Computed values

DFT-PBEsol run on Sr₄RhAg, (010)-oriented film, thickness: approx. 14 Å, indexing: ordered cell finished: electronic DOS in a window of about ±0.2 eV centered on the Fermi energy = 0.679 states/eV per atom
r²SCAN+rVV10 run on ZrNi₂Si₂ in P4/nmm, (100) surface plane, slab thickness = 7.6 Å finished: electronic DOS in a window of about ±0.2 eV centered on the Fermi energy = 0.543 states/eV per atom
DFT-r2SCAN run on La₃InGe in Fmmm finished: electronic DOS in a window of about ±0.2 eV centered on the Fermi energy = 0.727 states/eV per atom
DFT-HSE06 run on CaRuP in P4/nmm, (101) surface, 10.4 Å film finished: electronic DOS in a window of about ±0.2 eV centered on the Fermi energy = 0.552 states/eV per atom
PBEsol+D3 run on Ge3Se4 in C2/m finished: electronic DOS in a window of about ±0.2 eV centered on the Fermi energy = 0.344 states/eV per atom
vdW-DF-C09 run on YAgSn, (10-10)-oriented film, thickness: approx. 8 Å finished: electronic DOS in a window of about ±0.2 eV centered on the Fermi energy = 0.595 states/eV per atom
SCAN+rVV10 run on MgNiP in P4/nmm finished: electronic DOS in a window of about ±0.2 eV centered on the Fermi energy = 0.498 states/eV per atom
DFT-HSE06 run on Au8Ag3Ga2 in Cmmm, (110) surface, 7.0 Å film (remark: doubtful) finished: electronic DOS in a window of about ±0.2 eV centered on the Fermi energy = 0.215 states/eV per atom
DFT-r2SCAN run on Zr₂TiN in Immm, (010) surface plane, slab thickness = 8.1 Å finished: electronic DOS in a window of about ±0.2 eV centered on the Fermi energy = 0.774 states/eV per atom
OFR2 run on Pt3In in P63/mmc, (0001) surface, 9.2 Å film finished: electronic DOS in a window of about ±0.2 eV centered on the Fermi energy = 1.098 states/eV per atom
DFT (LDA) run on Co₃Al₂Si in P4/mmm finished: electronic DOS in a window of about ±0.2 eV centered on the Fermi energy = 0.553 states/eV per atom, spin polarization ratio near the Fermi energy = 15.48 %, maximum atom-resolved spin moment = 0.423 μB
r²SCAN+rVV10 run on Mg₃Pd₄Al₂ in P-3m1, (10-11) surface plane, slab thickness = 10.3 Å finished: electronic DOS in a window of about ±0.2 eV centered on the Fermi energy = 0.376 states/eV per atom
DFT-r2SCAN run on MnFe₄Co in P3m1, (11-20) surface plane, slab thickness = 3.6 Å (remark: doubtful: a missing or small moment may come from starting with too little spin, or none) finished: electronic DOS in a window of about ±0.2 eV centered on the Fermi energy = 1.746 states/eV per atom
DFT-HSE06 run on Ag₅Te₂Se in C2/c, (010) surface plane, slab thickness = 13.4 Å finished: electronic DOS in a window of about ±0.2 eV centered on the Fermi energy = 0.368 states/eV per atom
DFT-r2SCAN run on YScMn₂CSi₂ in Cm, (010) surface plane, slab thickness = 5.5 Å finished: electronic DOS in a window of about ±0.2 eV centered on the Fermi energy = 0.499 states/eV per atom, spin polarization ratio near the Fermi energy = 10.80 %, maximum atom-resolved spin moment = 2.866 μB
vdW-DF2 run on ScTi₂Co₃ in P4/mmm finished: electronic DOS in a window of about ±0.2 eV centered on the Fermi energy = 0.881 states/eV per atom, spin polarization ratio near the Fermi energy = 22.41 %, maximum atom-resolved spin moment = 0.778 μB